Computed values

PBE0 run on wurtzite beryllium oxide, B-vacancy pair (B_Be–V_Be) (remark: some electrons of B_Be–v_Be(-5) may be the host's own; B_Be–v_Be(-5) may not be converged) finished: Eb (B_Be³⁻ + V_Be²⁻ -> (B_Be–V_Be)⁵⁻, > 0 is attractive) = -1.96 eV
r²SCAN run on orthorhombic ZnF₂ (zinc fluoride) in Pbcn, (011) slab, F-terminated, with Zn beneath finished: specific surface energy = 0.71 J m⁻²
r2SCAN with HSE06 band edges run on tetragonal F6 Ho1 Na1 Rb2 in I4/m (remark: only lower bounds) finished: p-type Fermi-level pinning energy relative to the valence band maximum = 0.93 eV, n-type Fermi-level limit below the conduction band edge = 0.44 eV
HSE06 run on Mo₀.₃₇₅Ga₀.₆₂₅N in P6₃mc, random substitutional alloy (remark: The cell didn't keep the structure that is given, since its atoms lie 0.29 Å (rms) from their sites, so its values are those of a distorted form) finished: theoretical bandgap energy = 0.63 eV
HSE06 run on monoclinic O5 Si1 Sr1 Ti1 in C2/c, H interstitial (remark: further charges may be stable) finished: donor level (+/0) above Ev = 3.95 eV, donor level (+/0) below Ec = 0.57 eV
r2SCAN+rVV10 run on trigonal Sb1 Se2 in P-3m1 finished: layer thickness between outermost atomic planes = 3.31 Å, relaxation strain of the exfoliated layer = -0.2 %, d_interlayer (bulk) = 6.22 Å, shortest interlayer contact = 3.64 Å
r²SCAN run on K3AuSn4 in Pmmn, (110) surface, ending in half a plane of K over K and Sn finished: outward relaxation of surface K atoms relative to the slab center = -0.50 Å
r²SCAN run on tetragonal Al4 Fe8 U1 in I4/mmm, (101) slab, UFe₂Al₂-terminated, with Fe beneath finished: work function = 3.98 eV
r²SCAN run on trigonal Mg2 Rh3 Te1 in P-3m1, (10-10) slab, MgRh-terminated, with RhTe beneath finished: direction-averaged surface stress (tensile positive) = 1.5 N/m
r2SCAN+U run on monoclinic Ca2 O6 Sc1 W1 in P2₁/c, (10-1) slab, O-terminated, with O and O beneath finished: on-site magnetic moment μ of the outermost W atoms = 0.30 μ_B
r2SCAN+rVV10 with HSE06 band edges run on monoclinic P3 Sc1 Sr3 in P2₁/c, Mg substitutional on Sc finished: photoluminescence linewidth at 300 K for recombination of a conduction-band electron with the defect in charge state 0 = 0.34 eV
HSE06 run on tetragonal spinel MnV₂O₄ in I4₁/a, (110) slab, terminated by a half layer of Mn, with 2 O beneath, from the bulk band edges finished: ionization potential (IP) = 4.94 eV
r2SCAN with HSE06 band edges run on MgZn3S4 in P-43m, N on S's site finished: no-phonon line energy for electron trapping by the defect in charge state 0 = 2.78 eV, E_rel (e⁻ capture at q = 0) = 0.47 eV, average phonon energy for electron capture in charge state 0 = 41 meV, lower-bound Huang-Rhys factor for capture of an electron by the defect with charge 0 = 11.5, configuration-coordinate crossing-point barrier for electron capture by the 0 charge state = 2.83 eV, PL peak position for radiative electron capture by the 0 charge state = 2.31 eV
r2SCAN+rVV10 run on orthorhombic ordered Mg₀.₅Cd₀.₅Te in Pmc2₁, small hole polaron (remark: no self-trapped carrier was found) finished: polaron self-trapping energy = 0.00 eV
HSE06 run on tetragonal ordered Ta₁.₈Nb₀.₂O₅ in I-4, (100) slab, terminated by a half layer of O, with TaO beneath, from the bulk band edges finished: ionization potential (IP) = 8.47 eV
r²SCAN run on CaCu5-type LaCo5 in P6/mmm, (10-10) surface, ending in LaCo over Co finished: work function = 2.65 eV
r²SCAN run on ScTaO4 in Pnc2, (010) surface, ending in O over O and ScTa, from the bulk band edges finished: ionization potential (IP) = 8.15 eV
HSE06 run on Ge3N4 in P31c, (10-10) surface, ending in 2 Ge over N, from the bulk band edges finished: ionization potential (IP) = 7.13 eV
HSE06 run on Sn2OF2 in C2/m, (010) surface, ending in Sn over 2 F, from the bulk band edges finished: ionization potential (IP) = 5.86 eV
HSE06 run on α-potassium erbium tungstate, (021) slab, terminated by O (out of 3 O), with O, K, 2 O (out of 3 O) and W₂O beneath, from the bulk band edges (remark: 4f levels left out) finished: CBM depth below vacuum = 3.29 eV
r2SCAN+rVV10 with HSE06 band edges run on Pb2O3 in R-3, F on O's site, in equilibrium with the phases into which the crystal would decompose (remark: further charges may be stable) finished: E_form at the VBM (q = +1) = -0.47 eV, E_form at the VBM (q = -1) = 2.77 eV
HSE06 run on monoclinic Mg2 Nb2 O7 in C2/m, (010) slab, MgO₂-terminated, with Nb₂O₃ beneath, from the bulk band edges finished: ionization potential (IP) = 8.19 eV
HSE06 run on orthorhombic Ba6 Bi2 O18 Te3 in Immm, (011) slab, Ba-terminated, with O and 2 O beneath, from the bulk band edges finished: CBM depth below vacuum = 1.12 eV
r2SCAN with HSE06 band edges run on cubic ordered In₀.₇₅Al₀.₂₅P in P-43m, Si substitutional on Al, in the growth that favours it most finished: formation energy with the Fermi level at midgap = 0.15 eV
r²SCAN run on YCo2Ge2 in I4/mmm, (101) surface, ending in Y over Co finished: work function = 2.68 eV
r²SCAN run on tetragonal Bi2 Nb1 Ti5 in P-4m2, (001) slab, terminated by a half layer of Ti, with Bi beneath finished: work function = 3.47 eV
HSE06 run on wurtzite AlN in P63mc, Li on Al's site next to interstitial H finished: spin magnetic moment in the 0 charge state = 1 μ_B, spin magnetic moment in the -1 charge state = 0 μ_B, spin magnetic moment in the -3 charge state = 0 μ_B
r²SCAN run on hexagonal Au1 Gd1 Sn1 in P6₃mc, (0001) slab, Sn-terminated, with Au beneath finished: work function = 4.39 eV
r2SCAN+rVV10 run on orthorhombic Cu1 Ga1 Se1 Te1 in I2₁2₁2₁, (110) slab, CuGaTe₂-terminated, with CuGaSe₂ beneath and, on the other side, CuGaSe₂-terminated, with CuGaTe₂ beneath finished: mean specific surface energy = 0.50 J m⁻², tensile surface stress averaged over both faces and all in-plane directions = 0.5 N/m
r²SCAN run on Sc2Te in Pnma, dilute Ni solute (remark: it replaces Te) finished: enthalpy of solution at saturation = 0.13 eV, volume change = -6.9 Å³ per solute atom
HSE06 run on α-Y2Si2O7 in P-1, (001) surface, ending in O over 2 O, from the bulk band edges finished: CBM depth below vacuum = 0.84 eV
r2SCAN with HSE06 band edges run on orthorhombic calcium titanate, O self-interstitial (remark: By its imaginary polar vibration the perfect crystal would distort at 0 K, and these numbers are for the undistorted form) finished: 300 K emission peak width (FWHM) for capture of a VBM hole by the -2 charge state = 0.66 eV